Calculated properties

crystal & case & method & remark & molecular adsorption energy (negative if bound) [eV] \\
\hline
amorphous SiO2 with 4.1 OH per nm² & bis(acetylacetonato)dicarbonylruthenium adsorbed on a full inhibitor layer of bis(dimethylamino)dimethylsilane (bound by SiMe2(NMe2)2 + H* → SiC4H12N* + C2H7N; 2.1 per nm²), less one molecule per cell,, 1.45 nm² cell & HSE06-D3(BJ)//r2SCAN+rVV10 & not checked against measurements; one patch of a glass that a learned potential made; the reference layer relaxed to a lower form; the slab has a lower form & -1.19 \\